First-principles data

Q: What does HSE06 hybrid DFT give for a Zn–Li defect pair (Zn_{Ga}–Li_{i}) in β-gallium oxide (C2/m, monoclinic) (charge +1, spin 1/2, on the Ga site with 4 O at a mean 1.84 Å, about C1 symmetry, nucleus: Li with 4 O at 1.74 to 2.12 Å, 1 Ga at 2.27 Å and 1 Zn at 2.27 Å, part of the defect, 3.55 Å from the atom with the most spin)?
A: The A(⁷Li) principal value (smallest in magnitude) is -0.48 MHz, the intermediate-magnitude principal value of the ⁷Li hyperfine tensor is -0.62 MHz and the ⁷Li principal hyperfine coupling constant of largest magnitude is 0.87 MHz.